Simulation summary

Within r²SCAN, the P_Si–H complex near the Si(001)/Si$_{2}$N$_{2}$O interface (at a depth of 3.5 Å in the Si from interface 1) (remark: one site in one model; shallow levels aren't counted) is found to have a q(E$_{F}$ = E$_{VBM}$), Si of 2 e and a defect charge state with the Fermi level at the Si conduction band edge of 1 e.
interstitial H near the interfaces of HfO$_{2}$ on an interfacial SiO$_{2}$ layer on Si(001) (interface 2, first SiO$_{2}$/HfO$_{2}$ contact, site 4.8 Å inside a-HfO$_{2}$, coordinated by 1 O at q = +1, by 3 Hf at q = -1) was studied in HSE06 (remark: one site in one model; shallow levels aren't counted), where its q(E$_{F}$ = E$_{VBM}$), Si equals 1 e and its defect charge state with the Fermi level at the Si conduction band edge equals -1 e.
a Si vacancy near the interface of SiO2 on Si(111) (4.9 Å into the Si from interface 1, at a site bonded to 4 Si) was studied in r²SCAN (remark: one site in one model; shallow levels aren't counted; a nearby site is lower; a lower state of another sort isn't counted), where its q(E$_{F}$ = E$_{VBM}$), Si equals 0.00 e and its defect charge state with the Fermi level at the Si conduction band edge equals -1 e.
Within HISS, an O vacancy near the interface of ZrO2/SiO2 on Si(001) (3.7 Å into the amorphous ZrO2 from interface 3, the second interface of SiO2 with ZrO2, at a site bonded to 3 Zr) (remark: one site in one model; shallow levels aren't counted; a lower structure may be missing) is found to have a q(E$_{F}$ = E$_{VBM}$), Si of 2 e and a defect charge state with the Fermi level at the Si conduction band edge of 0.00 e.
the C_Si–H complex near the Si(001)/Si$_{4}$O$_{5}$N$_{2}$ interface (at a depth of 3.5 Å in the Si from interface 1) was studied in HISS (remark: one site in one model; shallow levels aren't counted), where its q(E$_{F}$ = E$_{VBM}$), Si equals 1 e and its defect charge state with the Fermi level at the Si conduction band edge equals -1 e.
Within HSE06, an N vacancy with added 2 H near the interface of Si3N4 on Si(001) (3.7 Å into the amorphous Si3N4 from interface 1) (remark: one site in one model; shallow levels aren't counted; the passivant doesn't stay bonded at the defect; the defect moves or rebonds away from this site) is found to have a q(E$_{F}$ = E$_{VBM}$), Si of 1 e and a defect charge state with the Fermi level at the Si conduction band edge of -1 e.
Within HSE06, interstitial H near the interface of Hf0.5Zr0.5O2/SiO2 on Si(001) (1.7 Å into the amorphous SiO2 from interface 2, the first interface of SiO2 with Hf0.5Zr0.5O2, bonded to 1 O at charge +1, bonded to 2 Hf at charge -1) (remark: one site in one model; shallow levels aren't counted; its depth differs with its charge) is found to have a q(E$_{F}$ = E$_{VBM}$), Si of 1 e and a defect charge state with the Fermi level at the Si conduction band edge of -1 e.
a 4H-decorated Si vacancy near the HfO$_{2}$/Si(001) interface (3.1 Å deep in Si, interface 1, top HfO$_{2}$/Si(001) interface) was studied in HSE06 (remark: one site in one model; shallow levels aren't counted; its depth differs with its charge), where its q(E$_{F}$ = E$_{VBM}$), Si equals 2 e and its defect charge state with the Fermi level at the Si conduction band edge equals 0.00 e.